Computed values

ordered Rb0.25K0.5Li0.25H (Cmcm, no. 63) by DFT (r2SCAN) -> valence-band separation E<sub>v1</sub> − E<sub>v2</sub> 0.00 eV
Sr<sub>3</sub>O<sub>2</sub>Cl<sub>2</sub> (C2/m, no. 12) by r2SCAN+rVV10 -> valence-band separation E<sub>v1</sub> − E<sub>v2</sub> 0.35 eV
TlAgCaF6 (P42nm) by DFT (r2SCAN) -> valence-band separation E<sub>v1</sub> − E<sub>v2</sub> 0.00 eV
Ga5As3Se3 (Pmm2) by r2SCAN+rVV10 -> valence-band separation E<sub>v1</sub> − E<sub>v2</sub> 0.37 eV
C<sub>7</sub>H<sub>6</sub>Br<sub>2</sub>N<sub>4</sub>Zn (P2<sub>1</sub>/c, no. 14) by r2SCAN+rVV10 -> valence-band separation E<sub>v1</sub> − E<sub>v2</sub> 0.00 eV
Sr<sub>8</sub>P<sub>5</sub>Br (I-4, no. 82) by r2SCAN+rVV10 -> valence-band separation E<sub>v1</sub> − E<sub>v2</sub> 0.00 eV
Rb2PdI3F (Amm2) by r2SCAN+rVV10 -> valence-band separation E<sub>v1</sub> − E<sub>v2</sub> 0.14 eV
Li(NH<sub>3</sub>)<sub>2</sub>Cl (C2/c, no. 15) by r2SCAN+rVV10 -> valence-band separation E<sub>v1</sub> − E<sub>v2</sub> 0.00 eV
Cd<sub>5</sub>TeS<sub>4</sub> (R3m, no. 160) by r2SCAN+rVV10 -> valence-band separation E<sub>v1</sub> − E<sub>v2</sub> 0.00 eV
CsAgCu<sub>2</sub>Br<sub>4</sub> (I222, no. 23) by r2SCAN+rVV10 -> valence-band separation E<sub>v1</sub> − E<sub>v2</sub> 0.55 eV
LiWSbO<sub>6</sub> (Pbcn, no. 60) by DFT (r2SCAN) -> valence-band separation E<sub>v1</sub> − E<sub>v2</sub> 0.00 eV
Ba<sub>5</sub>Bi<sub>2</sub>OTe (P4/mmm, no. 123) by r2SCAN+rVV10 -> valence-band separation E<sub>v1</sub> − E<sub>v2</sub> 0.00 eV
Ca<sub>3</sub>SbP (Pnma, no. 62) by r2SCAN+rVV10 -> valence-band separation E<sub>v1</sub> − E<sub>v2</sub> 0.00 eV
zircon-type thorium germanate by DFT (r2SCAN) -> valence-band separation E<sub>v1</sub> − E<sub>v2</sub> 0.00 eV
zinc diselenite (C2/c, no. 15) by DFT (r2SCAN) -> valence-band separation E<sub>v1</sub> − E<sub>v2</sub> 0.04 eV
C<sub>6</sub>H<sub>5</sub>NS<sub>4</sub> (P2<sub>1</sub>/c, no. 14) by r2SCAN+rVV10 -> valence-band separation E<sub>v1</sub> − E<sub>v2</sub> 0.00 eV